β-zinc tetraborate / DFT-r2SCAN / phonon free energy at 50 K: 122 meV/atom / phonon free energy at 100 K: 122 meV/atom / phonon free energy at 200 K: 119 meV/atom / phonon free energy at 298 K: 112 meV/atom / phonon free energy at 600 K: 65 meV/atom / phonon free energy at 1000 K: -43 meV/atom
K2SnO2 (P212121) / DFT-HSE06 / ε∞: 3.41 / n: 1.85 / birefringence magnitude: 0.044 / electronic zero-frequency reflectivity R(0): 0.088 / electronic polarizability: 11.6 Å³ per formula unit
Br6InNaNp (P-31c) / r²SCAN+rVV10 (remark: has imaginary modes) / min. phonon freq. (imag. as negative): -9 cm^-1 / maximum phonon wavenumber: 205 cm^-1 / maximum longitudinal phonon frequency at the Gamma point: 205 cm^-1
Sc2GeTe4 (C2/m) / r²SCAN + SOC (remark: The undoped crystal's own electrons and holes change the coefficient by 10 μV/K or more up to 10¹⁹ per cm³ at 600 K and up to 10²⁰ at 900 K, and the second set's often at heavier doping and lower temperature too. Those values, of which some even have their sign reversed, hang on the gap, and on giving electrons and holes the same relaxation time. r2SCAN usually makes a gap too narrow. HSE06 gives these bands a gap of 0.66 eV) / intrinsic electrical conductivity in the most conductive direction divided by the relaxation time at 300 K: 0.0033 ×10¹⁸ per Ω m s / intrinsic electrical conductivity in the most conductive direction divided by the relaxation time at 600 K: 0.27 ×10¹⁸ per Ω m s / intrinsic electrical conductivity in the most conductive direction divided by the relaxation time at 900 K: 1.5 ×10¹⁸ per Ω m s / σ/τ (no doping, second principal direction, T = 300 K): 0.0022 ×10¹⁸ per Ω m s / σ/τ (no doping, second principal direction, T = 600 K): 0.22 ×10¹⁸ per Ω m s / σ/τ (no doping, second principal direction, T = 900 K): 1.4 ×10¹⁸ per Ω m s
Sr2ScAlS5 (Cmc21), holes / r²SCAN + SOC / Seebeck coefficient at 300 K and a carrier concentration of 1e+18 cm⁻³: 555 μV/K / Seebeck coefficient at 300 K and a carrier concentration of 1e+19 cm⁻³: 360 μV/K / Seebeck coefficient at 300 K and a carrier concentration of 1e+20 cm⁻³: 184 μV/K / Seebeck coefficient at 300 K and a carrier concentration of 1e+21 cm⁻³: 76 μV/K
Cs2F6Pd (Fm-3m), p-type conduction / r²SCAN + SOC (remark: The holes are so heavy that they may hop rather than move in bands, which the calculation assumes) / Seebeck coefficient at 600 K and a carrier concentration of 1e+18 cm⁻³: 911 μV/K / Seebeck coefficient at 600 K and a carrier concentration of 1e+19 cm⁻³: 712 μV/K / Seebeck coefficient at 600 K and a carrier concentration of 1e+20 cm⁻³: 514 μV/K / Seebeck coefficient at 600 K and a carrier concentration of 1e+21 cm⁻³: 321 μV/K
BaSr2Al2Sn2 (Immm) / DFT-r2SCAN / a-axis resistivity at 300 K: 47 uOhm cm / b-axis resistivity at 300 K: 72 uOhm cm / c-axis resistivity at 300 K: 610 uOhm cm
AuI7Pb2 (P-1) / r²SCAN+rVV10 / formation energy from the elements: -0.46 eV per atom